At the DFT (PBEsol) level, the band of the symmetric Hf-Cl stretch of Cl bonded to Hf (mixed with the motion of the slab's own bonds; one mode per cell) at the reacting site after the step O-H* + HfCl4 → O-HfCl3* + HCl on hydroxylated MgO(111), with 13.1 bridging OH per nm² (0.9 nm² cell) (remark: not checked against measurements; the product may have lower forms; less sure, as it couples to atoms that were held; rough, from few k-points) shows an IR intensity per cell summed over both in-plane directions of 48 km/mol.